Simulation summary

AlOCl in Pca21 by r2SCAN+rVV10 with independent particles and G0W0's gap, at long wavelengths → static birefringence Δn (IPA) 0.061, static refractive index in the independent-particle approximation 1.55
KBa2NbS4F2 in P-1 by r2SCAN+rVV10 with independent particles and HSE06's gap, at long wavelengths → static birefringence Δn (IPA) 0.097, static refractive index in the independent-particle approximation 2.04
Sn2InBr5 in I4/mcm by r2SCAN+rVV10 with independent particles and HSE06's gap, at long wavelengths → static birefringence Δn (IPA) 0.084, static refractive index in the independent-particle approximation 2.45
karrooite (MgTi2O5) in Cmcm by r2SCAN with independent particles and HSE06's gap, at long wavelengths → static birefringence Δn (IPA) 0.094, static refractive index in the independent-particle approximation 2.09; vs lab value: refractive index = 2.19 (at 589 nm, middle principal value)
BaNa3KP2 in R3m by r2SCAN+rVV10 with independent particles and HSE06's gap, at long wavelengths → static birefringence Δn (IPA) 0.106, static refractive index in the independent-particle approximation 2.63
double perovskite ScNaCs2Cl6 in Fm-3m by r2SCAN+rVV10 with independent particles and HSE06's gap, at long wavelengths → static birefringence Δn (IPA) 0.000, static refractive index in the independent-particle approximation 1.71